Computed values

| Formula | Symmetry | Method | net magnetization [μB/atom] |
|---|---|---|---|
| RbTlTi2O5 | Cm | HSE06 hybrid DFT | 0.0 |
| MgBe3O4 | Pmn21 | HSE06 hybrid DFT | 0.0 |
| Mg4Ni3O8 | Cmmm | HSE06 hybrid DFT | 0.0 |
| Ti13Sn8N7 | R-3m | r2SCAN meta-GGA | 0.0 |